DFT results

Within hybrid DFT (HSE06), the (100) surface plane of CsRbOsO₄ in I4̄ (13.2 Å thick film) is found to have an ionization energy of 4.89 eV.